DFT results

formula; symmetry; system; functional; remark; result
ordered Ga₀.₃₇₅Al₀.₆₂₅As₀.₃₇₅Sb₀.₆₂₅; Cm; S substitutional on As (site 1 of 3), 1 in 9; r2SCAN; doubtful: the k-mesh, or the interpolation on it, may be too coarse; "doped-site bond distance d_avg, averaged over the 4 nearest neighbours 2.554 angstrom; lattice volume change on a per-atom basis 0.186 %"
scheelite-type BaMoO₄; -; Mg substitutional on Mo, 1 in 4; PBEsol; -; "doped-site bond distance d_avg, averaged over the 4 nearest neighbours 2.020 angstrom; lattice volume change on a per-atom basis -2.421 %"
Mg2SiO4; Cmc21; Cd substituting for Mg (4-fold site), 1 in 20; HSE06; doubtful: a label or description may not fit the structure that was computed; doped-site bond distance d_avg, averaged over the 4 nearest neighbours 2.207 angstrom
InVO₄-V; -; H substitutional on O (4-fold site), 1 in 32; HSE06; -; doped-site bond distance d_avg, averaged over the 4 nearest neighbours 2.151 angstrom